DFT results

crystal & case & functional & remark & classical electron capture barrier at charge 0 from the configuration coordinate diagram [eV] & nonradiative electron capture barrier in the Marcus approximation, charge state 0 before capture [eV] \\
\hline
monoclinic hafnia & arsenic on the oxygen site (AsO), O site in a shell of 3 Hf, mean radius 2.08 Å, charge states 0 and -1 with net moments of 1 μB and 0 μB respectively & r²SCAN & one charge is never the lowest (negative U); such barriers missed their lab check, and real ones can be far lower & 0.26 & 0.26 \\